Task: estimate the optB88-vdW result for ordered Ba<sub>0.5</sub>Sr<sub>0.5</sub>ZrO<sub>3</sub> in P4/mmm (remark: doubtful: it includes the strain energy of another functional's geometry).
Answer: energy relative to the Pmm2 phase -0.02 meV/atom

Q: What does SevenNet-l3i5 (machine-learned potential) give for ordered PbZr<sub>0.5</sub>Ti<sub>0.5</sub>O<sub>3</sub> in P4mm?
A: The energy relative to the Pmm2 phase is -8.65 meV/atom.

Q: What does SevenNet-0 (machine-learned potential) give for O<sub>6</sub>PbSnSr<sub>2</sub> in I4/m?
A: The energy relative to the Pmm2 phase is -55.58 meV/atom.

Task: estimate the PBE+SOC result for zinc-blende SiGe in F-43m.
Answer: energy relative to the Pmm2 phase 5.53 meV/atom

Task: estimate the MACE-MPA-0+D3(BJ) (machine-learned potential) result for O<sub>6</sub>SnSr<sub>2</sub>Zr in Fm-3m.
Answer: energy relative to the Pmm2 phase -24.80 meV/atom

Q: What does DFT-r2SCAN give for TiHf in R-3m (remark: doubtful: it includes the strain energy of another functional's geometry)?
A: The energy relative to the Pmm2 phase is 127.7 meV/atom.

Q: What does DFT-PBEsol give for Nb<sub>2</sub>O<sub>5</sub> in P2/m?
A: The energy relative to the Pmm2 phase is -25.28 meV/atom.

Task: estimate the revPBE result for MoTi in Pm-3m (remark: doubtful: it includes the strain energy of another functional's geometry).
Answer: energy relative to the Pmm2 phase 48.46 meV/atom

Q: What does MS2 give for ordered SrZr<sub>0.5</sub>Ti<sub>0.5</sub>O<sub>3</sub> in I4/m (remark: doubtful: it includes the strain energy of another functional's geometry)?
A: The energy relative to the Pmm2 phase is -37.50 meV/atom.

Task: estimate the DFT-PBE result for O<sub>5</sub>Ta<sub>2</sub> in I4/mmm (remark: doubtful: it includes the strain energy of another functional's geometry).
Answer: energy relative to the Pmm2 phase 71.97 meV/atom

Task: estimate the MACE-MPA-0 (machine-learned potential) result for O<sub>6</sub>Pb<sub>2</sub>SnTi in Pm.
Answer: energy relative to the Pmm2 phase 3.24 meV/atom

Q: What does rigid-ion Morse (force field) give for Ba<sub>2</sub>O<sub>6</sub>SnTi in Fm-3m (remark: doubtful)?
A: The energy relative to the Pmm2 phase is -6.86 meV/atom.

Q: What does DFT (LDA) give for CoAl in Pmm2 (started as Pm) (remark: doubtful: it includes the strain energy of another functional's geometry)?
A: The energy relative to the Pmm2 phase is 0.23 meV/atom.

Q: What does DFT-r2SCAN give for ordered PbHf<sub>0.5</sub>Ti<sub>0.5</sub>O<sub>3</sub> in R3m (remark: doubtful: it includes the strain energy of another functional's geometry)?
A: The energy relative to the Pmm2 phase is 1.95 meV/atom.

Task: estimate the DFT-PBE result for ordered Mg<sub>0.5</sub>Zn<sub>0.5</sub>O in P3m1 (remark: doubtful: it includes the strain energy of another functional's geometry).
Answer: energy relative to the Pmm2 phase -19.09 meV/atom

Task: estimate the WC result for ordered SnZr<sub>0.5</sub>Ti<sub>0.5</sub>O<sub>3</sub> in R3m (remark: doubtful: it includes the strain energy of another functional's geometry).
Answer: energy relative to the Pmm2 phase -15.99 meV/atom

Task: estimate the B3LYP result for ordered PbS<sub>0.25</sub>Se<sub>0.75</sub> in Pmm2 (starting from the Pm structure) (remark: doubtful: it includes the strain energy of another functional's geometry).
Answer: energy relative to the Pmm2 phase -0.14 meV/atom

Q: What does DFT-PBE give for ordered BaZr<sub>0.5</sub>Ti<sub>0.5</sub>O<sub>3</sub> in Pmm2 (starting from the Pm structure) (remark: doubtful: it includes the strain energy of another functional's geometry)?
A: The energy relative to the Pmm2 phase is -0.05 meV/atom.

Q: What does DFT-PBEsol give for O<sub>6</sub>Pb<sub>2</sub>SnZr in P4mm (remark: doubtful: it includes the strain energy of another functional's geometry)?
A: The energy relative to the Pmm2 phase is -6.21 meV/atom.

Task: estimate the PET-OMAD-S (machine-learned potential) result for beta-CSi (remark: doubtful: it includes the strain energy of another functional's geometry).
Answer: energy relative to the Pmm2 phase -1046 meV/atom